DFT results

r2SCAN ΔSCF on r2SCAN+rVV10 geometries gives a surface Ga atom (bonded to 5 O; 1.7 Å below the adsorbate-free surface's top heavy atom) beside the adsorbed product of the step TiCl4 → TiCl3* + Cl* on bare β-Ga₂O₃ (010) surface (at a coverage of 0.73/nm²) (remark: its lab check passed, but had no case like this; the surface is metastable, as it has a lower form; its calibration, in a metal, may not carry over; the product may have lower forms) a core-level Ga 2p3/2 binding energy (from the vacuum level of the adsorbate-free surface, calibrated to one measured line) of 1123.88 eV.